LAK predicts that ScPbSbBr2 (P-6m2) (remark: doubtful: it includes the strain energy of another functional's geometry) has a formation energy per atom of -0.6 eV per atom.
DFT (LDA) gives AlInGa2O6 (R3) a calculated energy gap of 2.7 eV.